Formula; Space group; System; Functional; Lowest static mode wavenumber in the superlattice at 300 K from SCPH using a machine-learned force field [cm-1]; Static frequency of the softest cell-doubling mode at 300 K (SCPH, machine-learned potential) [cm-1]; Static ω(Γ) of the lowest optical mode, if IR-active, at T = 300 K (SCPH, MLIP) [cm-1]; Degree of anharmonicity at 300 K with zero-point vibrations included (SCPH, ML potential); SCPH phonon free energy at 300 K using a machine learning interatomic potential [meV per atom]; SCPH stabilisation temperature with a machine-learned force field [K]
FeO; Fm-3m; temperature: 300; PET-OMat, anharmonic (SCPH), on a structure that the potential relaxed and DFT didn't; 52; 99; 280; 0.45; 9.9; 90